Relaxed structures from a DFT study of an N vacancy near the interface of amorphous Al2O3 on amorphous Si3N4

They can include metastable forms and reference structures, such as a clean host or a free molecule. Learned potentials proposed many of the starting structures, and made any amorphous part.

A periodic cell (Al104N143O156Si108, net moment 1 μB), relaxed in HSE06:
511
Lattice="11 11 0 -11 11 0 0 0 22.616" pbc="T T T"
Si -5.121 12.085 0.124
Si 0.867 17.189 0.145
O 0.142 4.705 0.241
Si 0.878 6.176 0.153
Si 5.834 12.134 0.224
N -4.422 13.667 0.23
N 6.601 13.678 0.216
O 0.1 15.73 0.231
N 4.526 4.853 0.266
N 4.525 15.847 0.272
N -0.247 1.913 0.412
N 0.088 10.228 0.447
N -0.291 12.91 0.419
N 0.131 21.229 0.442
O 0.007 7.506 0.494
O 0.007 18.517 0.501
Si -0.884 8.865 0.723
Al -8.991 9.887 0.734
Al 1.987 9.881 0.749
Si -0.863 19.886 0.714
N 2.333 3.182 0.785
N 2.278 14.22 0.784
Si -5.01 15.198 0.754
Si 5.994 15.196 0.761
Al -2.187 2.355 0.959
Al -2.213 13.4 0.986
O 8.599 11.557 1.092
Si -7.772 12.692 1.062
Si 3.168 12.739 1.066
N 2.2 6.011 1.191
O -2.629 11.679 1.166
N 2.19 17.029 1.176
Si 3.161 4.595 1.28
N -9.006 11.6 1.316
N 1.962 11.605 1.309
Si 3.148 15.616 1.281
Si 3.3 7.301 1.417
N 6.902 9.117 1.389
N -4.261 9.339 1.364
Si 3.286 18.321 1.409
Si 0.328 0.649 1.513
Si 0.303 11.648 1.513
N -2.218 6.027 1.684
N -2.236 17.055 1.661
N 6.067 11.565 1.801
N -8.533 8.686 2.018
N 2.473 8.668 2.019
Si 7.5 10.695 1.981
Si -3.802 10.91 2.058
N -4.566 4.666 2.336
N -1.482 8.933 2.285
N -4.562 15.662 2.331
N -1.499 19.999 2.261
N -6.322 7.021 2.376
N 4.682 6.985 2.403
Si 5.846 8.337 2.53
Si -5.197 8.402 2.489
N -6.82 12.799 2.517
N 4.038 12.873 2.538
Si -2.36 7.481 2.631
Si -2.362 18.507 2.619
N -2.166 3.141 2.672
Si -2.853 4.719 2.676
N -2.161 14.19 2.696
Si -2.852 15.763 2.668
N 3.712 4.429 2.955
Si -5.873 11.391 3.037
Si 4.886 11.395 3.04
N 3.687 15.493 2.968
N -0.095 0.343 3.141
N -6.217 9.641 3.099
N 4.819 9.581 3.118
N -0.092 11.311 3.136
Si 5.106 5.442 3.168
Si 5.109 16.483 3.164
N -3.95 7.546 3.274
N 7.079 7.476 3.352
Si 3.177 9.286 3.454
Si -7.863 9.359 3.452
Si -1.351 10.136 3.568
Si 9.694 10.142 3.585
N -2.926 10.829 3.645
N 8.083 10.777 3.631
Si -7.581 13.876 3.701
Si 3.372 13.943 3.708
N 1.705 2.527 3.946
N -8.254 10.972 3.912
N 2.843 10.952 3.882
Si 1.323 11.838 4.043
N 1.683 13.509 3.966
N -1.522 18.225 4.041
N -1.733 7.156 4.148
Si -9.714 11.87 4.085
N 0.353 15.933 4.122
N 0.346 4.983 4.162
Si -2.134 3.083 4.429
N -2.573 4.912 4.462
N 5.608 11.72 4.54
Si -2.138 14.133 4.451
N -2.577 15.99 4.452
N -5.37 11.716 4.611
Si -0.913 5.803 4.746
Si -3.712 6.517 4.66
Si -0.847 16.839 4.688
Si -3.765 17.436 4.716
N -5.269 5.698 4.766
N -5.302 16.633 4.79
Si 0.722 3.598 4.958
Si 7.212 11.434 4.971
Si -3.756 11.459 5.014
Si 0.711 14.578 4.971
N -8.254 8.831 5.12
N 2.751 8.803 5.111
N -0.983 9.495 5.143
N -0.964 20.519 5.161
N -3.315 13.222 5.308
N 7.693 13.173 5.291
N -6.967 13.782 5.346
N 4.031 13.802 5.334
N -0.744 2.784 5.471
N -0.763 13.812 5.503
Si -8.322 10.529 5.593
Si 2.721 10.501 5.582
Si -1.667 18.987 5.584
Si -1.729 8.012 5.676
N 1.162 11.237 5.666
N -9.869 11.302 5.727
Si -6.114 12.389 5.932
Si 4.894 12.401 5.888
N -3.431 7.513 6.014
N -3.363 18.476 5.999
N -0.775 6.708 6.238
N -0.735 17.702 6.206
N 7.2 10.306 6.34
Si -0.127 10.411 6.332
Si 5.199 5.527 6.418
N -3.79 10.331 6.374
Si 5.226 16.559 6.391
Si -0.137 21.433 6.369
N 1.498 3.732 6.503
Si 2.95 7.837 6.475
N 1.509 14.742 6.501
Si 2.957 18.861 6.479
N -7.207 11.287 6.629
N 3.811 11.293 6.608
Si 3.165 3.439 6.685
N 4.626 7.237 6.714
N -6.367 7.263 6.722
Si 3.181 14.462 6.679
Si -3.821 13.916 6.824
Si 7.187 13.912 6.796
N 3.784 4.954 7.044
N -1.249 11.511 7.04
N 3.806 15.977 7.027
Si -3.853 8.7 7.108
Si 7.185 8.67 7.084
N 9.724 11.515 7.058
Si -0.955 2.174 7.155
N 1.844 6.735 7.228
N 6.051 12.649 7.173
N -4.953 12.653 7.203
Si -0.96 13.178 7.17
N 6.289 15.392 7.241
N 1.854 17.75 7.23
N -4.719 15.39 7.27
Si 8.352 10.7 7.545
Si 0.169 6.513 7.58
N -2.198 8.985 7.642
N 0.449 9.422 7.608
Si -2.615 10.698 7.555
Si 0.176 17.52 7.57
N 0.445 20.433 7.627
N 8.784 9.006 7.674
N -2.366 2.9 7.805
N 3.192 8.986 7.828
N -2.376 13.88 7.832
N -7.811 8.992 7.852
Si 0.88 3.928 8.127
N -7.512 13.528 8.123
N 3.5 13.538 8.11
Si 0.889 14.935 8.121
Si 2.936 5.839 8.235
Si -6.446 8.01 8.248
Si 4.558 8.001 8.234
Si -7.48 11.835 8.228
Si 3.527 11.845 8.206
Si 2.95 16.849 8.225
N 0.257 2.385 8.466
N -0.303 5.076 8.469
N 0.262 13.392 8.464
N -0.296 16.08 8.461
N 6.183 8.428 8.556
N -4.826 8.454 8.582
Si -0.827 8.858 8.615
Si -9.177 9.655 8.639
Si 1.829 9.658 8.617
Si -0.84 19.866 8.622
N -8.956 11.323 8.836
N 2.046 11.328 8.805
Si -4.732 12.117 8.832
Si 6.262 12.128 8.814
N -0.31 7.369 8.986
N 7.602 11.051 9.049
Si -4.963 15.067 9.04
Si 6.041 15.08 9.011
N -0.322 18.371 8.973
N 2.148 4.603 9.066
N -3.378 11.043 9.054
N 2.162 15.609 9.054
N 3.822 6.886 9.382
N -6.23 11.483 9.377
N 4.767 11.497 9.367
N 3.827 17.888 9.391
Si -2.703 3.264 9.463
Si -2.709 14.251 9.487
Si 3.258 3.433 9.59
N -3.495 4.831 9.571
N -4.295 13.554 9.585
N 6.709 13.568 9.551
Si 3.269 14.437 9.579
N -3.498 15.816 9.589
Si 1.181 1.544 9.68
Si 1.189 12.545 9.669
Si -0.41 17.031 9.947
Si -0.408 6.026 9.956
N -1.082 9.797 9.962
N -6.336 15.311 10.005
N 4.675 15.316 9.993
N -1.087 20.797 9.977
Si 6.193 8.447 10.29
Si -4.812 8.45 10.312
N 1.611 9.158 10.253
N 1.602 20.15 10.272
Si -2.609 10.333 10.44
Si 8.381 10.339 10.432
N 2.334 2.458 10.631
N 2.343 13.457 10.618
Al -7.933 8.122 10.7
Al 3.072 8.126 10.688
N -1.652 3.085 10.811
O -4.699 6.759 10.849
O 6.3 6.758 10.844
N 4.701 9.114 10.835
N -1.646 14.081 10.822
Si -3.334 5.747 10.9
O -1.778 6.173 10.929
N -6.301 9.111 10.868
Si 0.306 10.056 10.944
Si -6.419 10.857 10.946
Si 4.584 10.859 10.934
Si -3.332 16.749 10.905
O -1.778 17.18 10.922
N 0.268 0.845 10.974
Al 4.568 5.815 11.033
N 0.277 11.843 10.964
Al 4.568 16.813 11.031
Si 0.298 21.056 10.957
O 0.722 5.908 11.073
O 0.72 16.91 11.066
N -3.519 9.056 11.209
N 7.475 9.057 11.2
Si -1.164 1.612 11.559
Si -1.153 12.608 11.563
N -2.338 11.44 11.67
N 8.648 11.448 11.664
O 3.437 6.911 11.938
O -7.741 11.119 11.929
O 3.258 11.116 11.919
O 3.434 17.902 11.944
N -5.316 11.434 12.12
N 5.678 11.436 12.119
Al -8.348 12.769 12.311
Al 2.655 12.769 12.3
Al -1.765 4.023 12.408
O -3.336 4.984 12.437
O -0.009 9.592 12.414
Al -1.766 15.019 12.418
O -3.331 15.989 12.443
O -0.011 20.602 12.431
O 4.961 5.185 12.806
Al 0.943 5.802 12.772
O 4.963 16.181 12.805
Al 0.944 16.804 12.766
Al -3.641 11.306 12.886
Al 7.354 11.312 12.886
Al -3.691 8.463 12.983
Al 7.303 8.47 12.976
O -7.007 13.772 13.089
O 3.991 13.772 13.084
O -1.186 2.339 13.174
O -1.175 13.333 13.179
O -0.433 4.715 13.264
O -0.43 15.714 13.262
O 1.988 4.446 13.357
Al -6.251 10.23 13.384
Al 4.742 10.239 13.383
Al -5.652 12.75 13.429
Al 5.344 12.754 13.431
O 1.99 15.446 13.352
Al -6.694 7.249 13.473
O -4.83 7.242 13.482
O 6.167 7.247 13.479
Al 4.304 7.253 13.47
O 1.429 1.71 13.71
O 1.133 7.194 13.715
Al -1.057 9.72 13.709
O 1.435 12.708 13.702
O 1.129 18.195 13.712
Al -1.064 20.727 13.721
Al -4.506 5.493 13.819
O -2.113 8.265 13.805
Al -4.506 16.499 13.82
O -2.123 19.273 13.808
Al 0.625 3.365 13.915
Al 3.683 4.409 13.94
O -7.062 8.856 13.916
O 3.933 8.861 13.905
O -4.376 9.85 13.891
O 6.618 9.856 13.891
O -3.916 12.775 13.921
O 7.078 12.778 13.923
Al 0.631 14.364 13.912
Al 3.682 15.409 13.94
O -2.25 10.905 14.244
O 8.743 10.913 14.248
O -6.521 11.579 14.472
O 4.477 11.583 14.477
O 3.815 6.173 14.782
Al -2.193 12.711 14.83
Al 8.798 12.715 14.835
O 3.814 17.168 14.782
O 0.282 9.857 14.883
O 0.275 20.861 14.897
Al 0.885 8.194 15.029
Al -10.004 11.535 15.048
Al 1.004 11.531 15.038
Al 0.882 19.196 15.026
O -3.132 5.968 15.086
O -3.136 16.975 15.087
O -5.039 15.288 15.153
O 5.96 15.285 15.156
Al -2.176 7.417 15.401
Al -2.183 18.426 15.405
O -2.253 3.42 15.494
O -2.251 14.421 15.483
Al -3.52 10.262 15.552
Al 7.469 10.266 15.554
O -0.501 1.259 15.706
O 0.555 3.567 15.691
O 3.392 3.69 15.663
O -0.49 12.255 15.698
O 0.558 14.566 15.687
O 3.391 14.686 15.664
O -0.469 7.39 15.967
O -0.474 18.394 15.963
O -8.664 11.128 16.105
O 2.336 11.123 16.104
Al -3.531 4.571 16.187
Al 3.101 6.761 16.246
O 2.201 8.28 16.202
Al -6.74 11.257 16.188
Al 4.257 11.258 16.197
Al -3.528 15.574 16.185
Al 3.101 17.761 16.244
O 2.198 19.278 16.199
O -2.887 8.768 16.328
O 8.103 8.775 16.334
O -4.965 10.689 16.428
O 6.029 10.69 16.439
O -2.826 11.866 16.416
O 8.163 11.865 16.426
Al -6.044 14.467 16.501
Al 4.954 14.466 16.507
O 1.751 5.684 16.599
Al -0.931 14.572 16.639
O 1.751 16.683 16.597
Al -0.932 3.565 16.651
Al 1.974 3.933 16.69
Al 1.975 14.931 16.692
O -6.11 12.762 16.865
O 4.882 12.762 16.88
Al 0.164 6.284 17.197
Al 0.163 17.286 17.188
O -1.213 5.175 17.346
Al -8.669 9.72 17.262
Al 2.327 9.72 17.269
Al -1.073 11.805 17.345
Al -4.378 12.304 17.267
Al 6.614 12.301 17.288
O -1.22 16.181 17.332
Al 9.909 11.804 17.353
O -4.176 14.191 17.352
O 6.816 14.188 17.357
O -4.204 5.666 17.567
O -7.013 10.109 17.575
O 3.979 10.117 17.593
O -4.207 16.67 17.565
O 4.149 6.814 17.656
O 4.152 17.813 17.652
O -1.411 2.482 17.968
O -1.425 10.187 18.04
O -1.397 13.484 17.957
O 9.559 10.19 18.06
O -6.446 15.146 18.097
O 4.55 15.153 18.1
Al -5.152 6.965 18.231
Al 5.845 6.967 18.232
Al -2.777 8.94 18.213
Al 8.201 8.958 18.224
O 1.501 3.415 18.31
O -4.631 8.598 18.29
O 6.356 8.604 18.302
O 1.496 14.418 18.313
O 0.479 0.804 18.351
O 0.493 11.797 18.355
O 1.337 9.258 18.605
Al -5.572 10.094 18.611
Al 5.412 10.098 18.636
O 1.339 20.271 18.6
Al -4.692 15.322 18.746
Al 6.31 15.322 18.747
O 0.811 6.427 18.815
O -2.02 7.421 18.814
O -4.281 11.381 18.807
O 6.702 11.382 18.838
O 0.803 17.437 18.805
O -2.038 18.44 18.82
Al 3.658 6.214 19.297
Al -0.025 10.277 19.275
Al 3.66 17.212 19.294
Al -0.024 21.289 19.282
Al 1.473 1.907 19.411
Al -1.812 5.754 19.386
Al 1.473 12.909 19.418
Al -1.825 16.771 19.384
Al -1.795 3.141 19.528
Al -1.795 14.157 19.507
O -3.085 4.459 19.605
O -3.09 15.467 19.602
O -7.738 12.78 19.685
O 3.26 12.792 19.699
Al -6.984 14.359 19.651
Al 4.015 14.368 19.66
O -0.656 4.453 19.777
O -5.631 6.161 19.839
O 5.368 6.152 19.836
O -0.665 15.473 19.767
Al 1.1 4.796 19.929
Al 1.266 7.81 19.866
Al 1.092 15.805 19.923
Al 1.269 18.819 19.853
O 2.946 4.782 19.975
O 3.079 7.711 19.999
O -2.961 9.437 20.037
O 2.937 15.786 19.978
O 3.078 18.71 19.987
O 7.999 9.444 20.078
O -6.485 10.146 20.135
O 4.51 10.159 20.163
Al -3.07 11.281 20.235
O -5.299 14.412 20.193
O 5.699 14.425 20.195
Al 7.894 11.284 20.301
O -0.143 8.773 20.409
O -1.197 11.258 20.438
O -2.873 13.085 20.354
O 8.11 13.078 20.37
O -0.141 19.779 20.398
O 9.787 11.258 20.454
Al -1.797 8.17 20.605
Al -1.792 19.184 20.602
O -9.606 11.512 20.683
O 1.405 11.524 20.702
O 1.06 3.129 20.919
Al -7.686 11.319 20.929
O 1.023 14.132 20.921
Al 3.32 11.343 20.963
O -1.916 6.439 21.092
O -1.926 17.452 21.087
O 1.138 6.296 21.162
Al -6.896 8.694 21.163
Al 4.093 8.7 21.177
Al -3.78 14.391 21.227
Al 7.219 14.401 21.227
O 1.126 17.304 21.154
O -5.077 8.102 21.484
O 5.906 8.095 21.469
Al -0.064 0.506 21.7
O -4.228 11.056 21.657
Al -0.062 11.509 21.696
O 6.744 11.056 21.792
Al -5.673 6.343 21.861
Al 5.324 6.338 21.851
O -8.139 9.751 21.859
O 2.858 9.758 21.884
O -4.163 5.269 22.22
Al 7.054 9.237 22.184
Al -3.954 9.284 22.193
O -4.169 16.262 22.21
O -2.214 3.732 22.288
O -2.165 8.762 22.297
O -2.232 14.739 22.298
O -2.131 19.784 22.28
N -6.79 12.159 22.365
N 4.186 12.2 22.4
Al -2.298 5.484 22.536
O 3.915 7.449 22.497
O -7.091 7.45 22.484
Al -2.301 16.496 22.528
Si 0.826 3.226 22.578
Si 0.777 14.245 22.578
